Simulation summary

formula; symmetry; case; theory; result; expt.
La2TiGaO6; P4/mmm; -; DFT-PBEsol; "calculated density 6.925 g/cm3; mean distance to the closest neighbouring atom 2.096 Å; lattice parameter a 3.884 Å; cell parameter along the c axis 7.812 Å; average Ga-site bond length (6 nearest neighbors) 1.938 Å"; -
cubic perovskite CsHgF3; Pm-3m; (001)-plane biaxial strain: +2.4%; DFT-PBEsol; "calculated density 6.557 g/cm3; mean distance to the closest neighbouring atom 2.487 Å; minimum first-shell coordination distance d_min of Cs 3.249 Å; first-shell Cs bond distance (max.) 3.316 Å; out-of-plane strain ε⊥ for the (001) orientation -1.772 %"; -
MgS; R3m; -; DFT-PBE; "calculated density 2.027 g/cm3; mean distance to the closest neighbouring atom 2.465 Å; lattice parameter a 4.032 Å; cell parameter along the c axis 78.69 Å; average Mg-site bond length (4 nearest neighbors) 2.466 Å"; MgS (Fm-3m): density = 2.68 g/cm³ (pycnometry)
AuScSe2; P3m1; -; DFT-PBEsol; "calculated density 6.758 g/cm3; mean distance to the closest neighbouring atom 2.587 Å; lattice parameter a 4.271 Å; cell parameter along the c axis 6.218 Å; average Sc-site bond length (4 nearest neighbors) 2.622 Å"; -